Computed values

Calculations on monoclinic BaY<sub>2</sub>Hf<sub>4</sub>Se<sub>12</sub> (space group C2/m) (element: Se) with r2SCAN+rVV10 yield a formation energy of a surface Se vacancy of 4.21 eV.
With r2SCAN+D4, we obtain for monoclinic Lu<sub>8</sub>Hf<sub>3</sub>Se<sub>18</sub> (space group C2/m) a formation energy of a surface Se vacancy of 4.33 eV.
Calculations on trigonal BaSc<sub>2</sub>Hf<sub>4</sub>Se<sub>12</sub> (space group P-31m) (element: Se) with r2SCAN+rVV10 yield a formation energy of a surface Se vacancy of 4.16 eV.
With r2SCAN+rVV10, we obtain for trigonal InGaHf<sub>2</sub>Se<sub>6</sub> (space group P3m1) (element: Se) a formation energy of a surface Se vacancy of 1.23 eV.
With r2SCAN+rVV10, we obtain for SnSe5 (space group C2/m) a formation energy of a surface Se vacancy of 0.53 eV.